ordered MgAs0.5P1.5 (C2); DFT-PBEsol; lowest optical phonon frequency at Γ (imaginary shown as negative) 106.7 1/cm
RbNaZnO2 (C2/c); r2SCAN+D3(BJ); lowest optical phonon frequency at Γ (imaginary shown as negative) 63.18 1/cm; mean high-frequency relative permittivity 3.181; n_avg (long-wavelength limit, mean over directions) 1.784